Pt6AgSn [P4/mmm, tetragonal]
functional: r2SCAN
mean net atomic charge of Pt from Bader analysis: -0.27 e
mean net atomic charge of Ag from Bader analysis: 0.33 e
mean net atomic charge of Sn from Bader analysis: 1.30 e

H2SeO4 [P2_12_12_1, orthorhombic]
functional: r²SCAN+rVV10
mean net atomic charge of H from Bader analysis: 0.67 e
mean net atomic charge of Se from Bader analysis: 2.97 e
mean net atomic charge of O from Bader analysis: -1.08 e

Fe3Pd4Cu [P4/mmm, tetragonal]
functional: r2SCAN
optical reflectivity R at 450 nm: 59 %
optical reflectivity R at 550 nm: 61 %
optical reflectivity R at 633 nm: 62 %
optical reflectivity R at 650 nm: 62 %

YbCoIn5 [P4/mmm, tetragonal]
functional: r2SCAN
DOS at the Fermi level (SOC included): 0.50 per eV per atom

V2O5 [Pbam, orthorhombic]
functional: r2SCAN
energy separation ΔE to the next valence band: 0.18 eV

MgHf2O5 [Cmcm, orthorhombic]
functional: GW (G₀W₀@r²SCAN)
computed minimum direct band gap: 7.16 eV
QP renormalization factor Z_VBM: 0.78
quasiparticle renormalization factor Z at the CBM: 0.85
computed electronic band gap E_g with SOC included: 7.15 eV
computed minimum direct band gap with spin-orbit coupling: 7.15 eV

BaPt6Ga4 [P-6m2, hexagonal]
functional: r2SCAN
color coordinate L*: 78
CIELAB a*: 2
yellowness (b*): 1
chroma C*: 2

TiZn6Al [Cmmm, orthorhombic]
functional: r2SCAN
unscreened Drude plasma frequency ħω_p: 4.33 eV
minimum unscreened plasma energy over polarizations: 4.06 eV
lowest plasmon energy: 13.94 eV
Q_LSP (−ε′/ε″) at 633 nm: 0.08
solar-weighted absorptance of an optically thick sample: 37 %
luminous transmittance of a 10 nm thick film: 13 %

FePdOTe [P4/nmm]
functional: r2SCAN
atomic volume: 16.9 Å3/atom

TiV4Mo [P2_1/m, monoclinic]
functional: r2SCAN
Ti 3d PDOS at E_F (states/eV/Ti atom): 0.78
V 3d PDOS at E_F (states/eV/V atom): 0.64
Mo 4d PDOS at E_F (states/eV/Mo atom): 0.39

Pt2BiTe [P-6m2]
functional: r2SCAN
bulk elastic modulus: 123 GPa

MgNpBr6 [C2/m, monoclinic]
functional: r²SCAN+rVV10 shifted to the HSE06 gap
E_onset (direct absorption, α = 1/μm): 2.98 eV
computed absorption onset relative to the band gap: 0.22 eV
E_onset (direct absorption, α = 10/μm): 3.42 eV
α_dir(589 nm): 0.00 per μm
ideal solar cell efficiency for a 0.5 μm thick absorber with direct absorption only: 4.1 %

FeRhPd2 [P4mm, tetragonal]
functional: r2SCAN
EFG tensor eigenvalue V_zz for Fe: -0.47 ×10²¹ V/m²
Fe-site field-gradient asymmetry parameter: 0.00
EFG tensor eigenvalue V_zz for Rh: 1.47 ×10²¹ V/m²
Rh-site field-gradient asymmetry parameter: 0.00

AgMn(IO3)3 [P-1, triclinic]
functional: HSE06
computed minimum direct band gap: 3.40 eV
computed electronic band gap E_g with SOC included: 3.30 eV

MgCu3Ga3 [R-3, rhombohedral]
functional: r2SCAN
optical absorption per unit volume of a small spherical particle in water between 400 and 700 nm: 10 μm²/μm³
optical absorption per unit volume of a small spherical particle in water between 700 and 1350 nm: 8.4 μm²/μm³

TiPtZn2 [P2_1/m, monoclinic]
functional: r2SCAN
ρλ along the worst axis: 25.0 ×10⁻¹⁶ Ω m²

Ca2MgRh4Sb3 [P-4m2, tetragonal]
functional: r2SCAN
closest Rh–Sb contact distance: 2.55 angstrom
closest Mg–Rh contact distance: 2.63 angstrom
closest Ca–Rh contact distance: 3.29 angstrom

ZrTeSe [C2/m, monoclinic]
functional: r²SCAN+rVV10
mean net atomic charge of Zr from Bader analysis: 1.90 e
mean net atomic charge of Te from Bader analysis: -0.87 e
mean net atomic charge of Se from Bader analysis: -1.03 e

KCoB4O6F3 [P21/c]
functional: r²SCAN+U
computed minimum direct band gap: 3.94 eV

Sc2Pd3 [Cmcm, orthorhombic]
functional: r2SCAN
optical absorption per unit volume of a small spherical particle in water between 400 and 700 nm: 20 μm²/μm³
optical absorption per unit volume of a small spherical particle in water between 700 and 1350 nm: 8.8 μm²/μm³

Ti4CSe5 [C2/m]
functional: r2SCAN
Ti 3d orbital occupancy per atom: 2.8
centre of gravity of the occupied Ti 3d states with respect to the Fermi energy: -2.67 eV
C 2p orbital occupancy per atom: 3.5
centre of gravity of the occupied C 2p states with respect to the Fermi energy: -3.41 eV
Se 4p orbital occupancy per atom: 4.5
centre of gravity of the occupied Se 4p states with respect to the Fermi energy: -3.05 eV

RbCeTiS4 [P2_1/m, monoclinic]
functional: HSE06
computed band gap E_g: 3.12 eV

Ca3BCNBr2 [Pnma, orthorhombic]
functional: r2SCAN
EFG tensor eigenvalue V_zz for B: -3.42 ×10²¹ V/m²
B-site field-gradient asymmetry parameter: 0.00
absolute value of the nuclear quadrupole coupling constant of boron: 3.36 MHz
highest nuclear quadrupole resonance frequency of boron: 1.68 MHz
EFG tensor eigenvalue V_zz for C: -0.94 ×10²¹ V/m²
C-site field-gradient asymmetry parameter: 0.16

Y3IrPtAl2Sn2 [Amm2, orthorhombic], Mössbauer hyperfine parameters of 193Ir
functional: r2SCAN
Ir isomer shift relative to Ir metal: 1.02 mm/s